compound & space group & case & theory & remark & result & lab value \\
\hline
AmOCl & No. 129 & bromine incorporated on the chlorine sublattice, 1 in 8 & PBEsol & - & lattice constant a 3.951 Å; lattice constant c 6.747 Å; mean distance from the doped site to its 13 nearest neighbours 3.206 Å; change in volume per atom 1.225 % & - \\
Chevrel-phase Mo$_{3}$Te$_{4}$ & - & bromine incorporated on the tellurium sublattice (3-fold site), 1 in 16 & r²SCAN & - & lattice constant a 10.39 Å; lattice constant c 11.86 Å; mean distance from the doped site to its 3 nearest neighbours 2.633 Å; change in volume per atom -0.356 % & - \\
W$_{2}$GeSi$_{3}$ & No. 11 & - & r²SCAN & - & lattice constant a 4.564 Å; lattice constant b 4.581 Å; lattice constant c 7.932 Å & - \\
RuCoAl$_{2}$ & No. 123 & - & r²SCAN & - & lattice constant a 4.095 Å; lattice constant c 2.949 Å; density 7.185 g/cm³; mean distance to the nearest neighbour 2.523 Å; mean distance from Co to its 8 nearest neighbours 2.523 Å & - \\
LaYSbTe & No. 160 & manganese incorporated on the antimony sublattice, 1 in 7 & r²SCAN & - & lattice constant a 4.458 Å; lattice constant c 22.04 Å; mean distance from the doped site to its 6 nearest neighbours 2.788 Å; change in volume per atom -1.740 % & - \\
Mg2InCr3S8 & R-3m & V substituting for Cr, 1 in 6 & r²SCAN & not the ground state & lattice constant a 7.282 Å; lattice constant c 18.11 Å; mean distance from the doped site to its 6 nearest neighbours 2.464 Å; change in volume per atom 0.371 % & - \\
RbMnO$_{2}$ & No. 2 & sulfur incorporated on the oxygen sublattice (site 4 of 6), 1 in 12 & r²SCAN & not the ground state & lattice constant a 6.681 Å; lattice constant b 7.991 Å; lattice constant c 8.584 Å; mean distance from the doped site to its 2 nearest neighbours 2.310 Å; change in volume per atom 5.817 % & - \\
Co2Ni3 & R-3m & - & r²SCAN & - & lattice constant a 2.452 Å; lattice constant c 30.46 Å; density 9.232 g/cm³; mean distance to the nearest neighbour 2.452 Å; shortest distance between two atoms 2.452 Å & Co0.4Ni0.6 (alloy, Fm-3m): density = 9 g/cm³ (film, electrodeposited) \\